DFT results

Formula, Symmetry, System, Functional, Remark, Lowest optical phonon at the zone centre (negative if imaginary) [cm⁻¹]
AlCu, P-6m2, +0.8% isotropic strain within the (0001) plane, SevenNet-l3i5 (machine-learned potential), -, 170.8
Bi2SSeTe, -, "isolated sheet, under an in-plane biaxial strain of +1.5%", PET-OMat-S (machine-learned potential), -, 38.16
Sr2TiFeO6, P4/mmm, -, DFT-PBEsol, -, 110.6
ordered Sc0.5Al0.5N, P4/mmm, "uniaxial ε_[100] = +2%, ε⊥ = 0", PET-OMat-S (machine-learned potential), -, 89.94
Ru2CoNiSi8, C2/m, -, MACE-MPA-0 (machine-learned potential), -, 85.74
ordered ZnS0.6Te0.4, R3m, -, Stillinger-Weber (force field), -, 41.68
ZrWMo2S8, Pmm2, -, GFN1-xTB (tight binding), doubtful: it relaxed to a cell whose proportions differ from the given one's by over 8%, 22.64
C16 Zr2Fe, -, -, DFT-r2SCAN, -, 78.06
TiSiO4, Cmmm, +0.8% uniaxial strain along [100], DFT-PBE, -, -75.91
ordered Hg0.8Cd0.2Te, Imm2, -, Stillinger-Weber (force field), -, 33.14
β1-NiZn, -, uniaxial strain ∥ [110]: -0.5%, DFT-PBE, -, 204.7
Pb3Ti2SnO9, Pm, -, MACE-MPA-0 (machine-learned potential), -, 40.20
K2Hg3Pb2S8, C2, -, PET-OMat-S (machine-learned potential), -, 23.86
GeS, -, isolated sheet, DFT-PBE, -, 86.22
gray selenium (Se), -, +1.6% isotropic strain within the (10-10) plane, PBEsol+D3(BJ), -, 123.8
Hf2TiSe6, Immm, -, MACE-MPA-0 (machine-learned potential), doubtful: it relaxed to a cell whose proportions differ from the given one's by over 8%, 40.02